monoclinic CuAg3Zn2 (space group No. 12) / r²SCAN / theoretical band gap: 0.00 eV
MgNb2O4 (space group Pbcn) / PBEsol / theoretical band gap: 1.42 eV
tetragonal Hf2BiH (space group No. 129) / r2SCAN+rVV10 / theoretical band gap: 0.00 eV
trigonal SnTa2O6 (space group No. 157) / HSE06 / theoretical band gap: 3.08 eV
monoclinic Se8S (space group No. 5) / HSE06 / theoretical band gap: 1.72 eV
orthorhombic ordered Hg0.25Zn0.75Te (space group No. 31) / DD-RSH-CAM with spin-orbit coupling / theoretical band gap: 1.76 eV
rhombohedral Ra2P2S6 (space group No. 166) / HSE06 / theoretical band gap: 3.35 eV
orthorhombic LaNb3O9 (space group No. 33) / HSEsol / theoretical band gap: 3.72 eV; vs experimental value: LaNb3O9 (perovskite): band gap 3.22 eV